(01-12) Cs<sub>3</sub>BSe<sub>3</sub> surface (R-3c)
functional: G₀W₀@r²SCAN, with the vacuum from r²SCAN
IP (G0W0, most stable surface): 5.24 eV
E<sub>vac</sub> − E<sub>CBM</sub> (G_0W_0): 1.33 eV

(0001) ordered Sn<sub>0.75</sub>Ge<sub>0.25</sub>S<sub>2</sub> surface (R-3m)
functional: band alignment in G0W0 (on r²SCAN's bands)
IP (G0W0, most stable surface): 7.65 eV
E<sub>vac</sub> − E<sub>CBM</sub> (G_0W_0): 5.80 eV

(101) BaGeB<sub>2</sub>O<sub>6</sub> surface (I4/m)
functional: band alignment in G0W0 (on r²SCAN's bands)
remark: the crystal distorts in a learned potential
IP (G0W0, most stable surface): 8.98 eV
E<sub>vac</sub> − E<sub>CBM</sub> (G0W0, most stable face): 1.73 eV

BaTh2C2N6(01-15) surface (R-3m, no. 166)
functional: G₀W₀@r²SCAN, with the vacuum from r²SCAN
IP (G0W0, most stable surface): 4.26 eV
E<sub>vac</sub> − E<sub>CBM</sub> (G_0W_0): 1.17 eV

(001) Ti<sub>4</sub>Ga<sub>2</sub>NaKO<sub>12</sub> surface (P-1)
functional: band alignment in G0W0 (on r²SCAN's bands)
IP (G0W0, most stable surface): 5.70 eV
E<sub>vac</sub> − E<sub>CBM</sub> (G0W0, most stable face): 0.26 eV

(001) Na<sub>6</sub>CaS<sub>4</sub>O<sub>16</sub> surface (C2)
functional: band alignment in G0W0 (on r²SCAN's bands)
remark: from the mean of two faces 0.5 eV apart
IP (G0W0, most stable surface): 10.01 eV
E<sub>vac</sub> − E<sub>CBM</sub> (G_0W_0): 0.64 eV

(11-20) Ba<sub>6</sub>CaZrB<sub>6</sub>O<sub>18</sub> surface (R-3)
functional: band alignment in G0W0 (on r²SCAN's bands)
remark: about 1.6 eV more on a face of like energy
IP (G0W0, most stable surface): 5.58 eV
E<sub>vac</sub> − E<sub>CBM</sub> (G0W0, most stable face): -1.55 eV

(0001) AlGeH<sub>3</sub>CO<sub>3</sub> surface (R-3)
functional: band alignment in G0W0 (on r²SCAN's bands)
IP (G0W0, most stable surface): 8.03 eV
E<sub>vac</sub> − E<sub>CBM</sub> (G0W0, most stable face): 0.42 eV

(10-10) rubidium perchlorate surface (P6<sub>3</sub>mc)
functional: band alignment in G0W0 (on r²SCAN's bands)
remark: the crystal distorts in a learned potential
IP (G0W0, most stable surface): 10.15 eV
E<sub>vac</sub> − E<sub>CBM</sub> (G0W0, most stable face): 0.09 eV

(10-14) YScB<sub>2</sub>O<sub>6</sub> surface (R-3)
functional: G₀W₀@r²SCAN, with the vacuum from r²SCAN
remark: about 0.9 eV more on a face of like energy
IP (G0W0, most stable surface): 8.73 eV
E<sub>vac</sub> − E<sub>CBM</sub> (G0W0, most stable face): 0.70 eV

(010) RaFrSiPN<sub>4</sub> surface (Cmc2<sub>1</sub>)
functional: band alignment in G0W0 (on r²SCAN's bands)
IP (G0W0, most stable surface): 2.65 eV
E<sub>vac</sub> − E<sub>CBM</sub> (G_0W_0): -1.21 eV

(010) WMg<sub>3</sub>N<sub>4</sub> surface (Pmn2<sub>1</sub>)
functional: band alignment in G0W0 (on r²SCAN's bands)
IP (G0W0, most stable surface): 6.16 eV
E<sub>vac</sub> − E<sub>CBM</sub> (G_0W_0): 0.85 eV

PbSn9O20 (P2/m), (301) surface
functional: band alignment in G0W0 (on r²SCAN's bands)
IP (G0W0, most stable surface): 9.43 eV
E<sub>vac</sub> − E<sub>CBM</sub> (G_0W_0): 6.57 eV

Na4(BH4)3Br (P-42m), (100) surface
functional: band alignment in G0W0 (on r²SCAN's bands)
IP (G0W0, most stable surface): 9.10 eV
E<sub>vac</sub> − E<sub>CBM</sub> (G0W0, most stable face): -0.16 eV

(20-1) Bi<sub>3</sub>Lu<sub>5</sub>S<sub>12</sub> surface (Pm)
functional: band alignment in G0W0 (on r²SCAN's bands)
IP (G0W0, most stable surface): 6.63 eV
E<sub>vac</sub> − E<sub>CBM</sub> (G_0W_0): 3.78 eV

Nd2(C2H10N2)(SO4)4 (P-1), (01-1) surface
functional: band alignment in G0W0 (on r²SCAN's bands)
remark: 4f levels left out
IP (G0W0, most stable surface): 10.02 eV
E<sub>vac</sub> − E<sub>CBM</sub> (G0W0, most stable face): 0.44 eV

CaB2O4 (Pbcn), (001) surface
functional: band alignment in G0W0 (on r²SCAN's bands)
IP (G0W0, most stable surface): 8.42 eV
E<sub>vac</sub> − E<sub>CBM</sub> (G0W0, most stable face): -0.14 eV

(0001) LaRbSi<sub>2</sub>Te<sub>2</sub>O<sub>12</sub> surface (P312)
functional: band alignment in G0W0 (on r²SCAN's bands)
IP (G0W0, most stable surface): 6.78 eV
E<sub>vac</sub> − E<sub>CBM</sub> (G0W0, most stable face): 0.18 eV

(001) Al<sub>4</sub>KO<sub>2</sub>N<sub>3</sub> surface (P-4m2)
functional: band alignment in G0W0 (on r²SCAN's bands)
IP (G0W0, most stable surface): 2.45 eV
E<sub>vac</sub> − E<sub>CBM</sub> (G_0W_0): -3.77 eV

(10-12) Sr<sub>2</sub>SF<sub>2</sub> surface (P-3m1)
functional: band alignment in G0W0 (on r²SCAN's bands)
IP (G0W0, most stable surface): 6.18 eV
E<sub>vac</sub> − E<sub>CBM</sub> (G0W0, most stable face): 0.68 eV

(101) ScPb<sub>5</sub>CsO<sub>12</sub> surface (C2/m)
functional: band alignment in G0W0 (on r²SCAN's bands)
IP (G0W0, most stable surface): 7.26 eV
E<sub>vac</sub> − E<sub>CBM</sub> (G_0W_0): 5.17 eV

(010) aluminum tetraoxycarbide surface (Cmc2<sub>1</sub>)
functional: band alignment in G0W0 (on r²SCAN's bands)
IP (G0W0, most stable surface): 9.05 eV
E<sub>vac</sub> − E<sub>CBM</sub> (G0W0, most stable face): 2.78 eV

(100) LiCsO surface (P2<sub>1</sub>/c)
functional: band alignment in G0W0 (on r²SCAN's bands)
IP (G0W0, most stable surface): 3.29 eV
E<sub>vac</sub> − E<sub>CBM</sub> (G_0W_0): -1.25 eV

SrY2Al2O7 (I4/mmm), (001) surface
functional: band alignment in G0W0 (on r²SCAN's bands)
remark: from the mean of two faces 2.1 eV apart
IP (G0W0, most stable surface): 6.64 eV
E<sub>vac</sub> − E<sub>CBM</sub> (G0W0, most stable face): 0.31 eV

(010) Be<sub>2</sub>CdSe<sub>3</sub> surface (Fdd2)
functional: band alignment in G0W0 (on r²SCAN's bands)
IP (G0W0, most stable surface): 6.97 eV
E<sub>vac</sub> − E<sub>CBM</sub> (G_0W_0): 3.13 eV

(111) HfTh<sub>3</sub>O<sub>8</sub> surface (Pm-3m)
functional: band alignment in G0W0 (on r²SCAN's bands)
remark: the crystal distorts in a learned potential
IP (G0W0, most stable surface): 7.32 eV
E<sub>vac</sub> − E<sub>CBM</sub> (G0W0, most stable face): 2.44 eV

(001) GaGeH<sub>3</sub>CO<sub>3</sub> surface (P-1)
functional: band alignment in G0W0 (on r²SCAN's bands)
IP (G0W0, most stable surface): 8.34 eV
E<sub>vac</sub> − E<sub>CBM</sub> (G0W0, most stable face): 1.65 eV

ReCrTlO8(0001) surface (P-3, no. 147)
functional: band alignment in G0W0 (on r²SCAN's bands)
IP (G0W0, most stable surface): 10.14 eV
E<sub>vac</sub> − E<sub>CBM</sub> (G_0W_0): 6.32 eV

Y2SiO5 (P21/c), (100) surface
functional: G₀W₀@r²SCAN, with the vacuum from r²SCAN
remark: about 0.6 eV more on a face of like energy
IP (G0W0, most stable surface): 7.73 eV
E<sub>vac</sub> − E<sub>CBM</sub> (G0W0, most stable face): 0.19 eV

Na2Ba4O5 (P-3m1), (0001) surface
functional: band alignment in G0W0 (on r²SCAN's bands)
remark: about 0.7 eV more on a face of like energy
IP (G0W0, most stable surface): 3.85 eV
E<sub>vac</sub> − E<sub>CBM</sub> (G_0W_0): -0.39 eV

(210) ordered ZnSe<sub>0.2</sub>S<sub>0.8</sub> surface (I-4)
functional: band alignment in G0W0 (on r²SCAN's bands)
IP (G0W0, most stable surface): 7.25 eV

(11-20) samarium(III) formate surface (R3m)
functional: band alignment in G0W0 (on r²SCAN's bands)
remark: 4f levels left out
IP (G0W0, most stable surface): 8.76 eV
E<sub>vac</sub> − E<sub>CBM</sub> (G0W0, most stable face): 1.06 eV